DFT results

Calculations on the (100) surface of Hg2Zn2TeS3 (space group C2) with r2SCAN+rVV10 yield a surface energy σ of 0.5 J m⁻².